* ZrSiC2 (P63mc), -3% biaxial strain in the (10-10) plane: PET-OMat-S (machine-learned potential) volume 13.1 Å³/atom